Simulation summary

The (116) facet of tetragonal PdCu3 [I4/mmm, #139] was studied in r2SCAN meta-GGA, where its E_surf equals 1.69 J m⁻².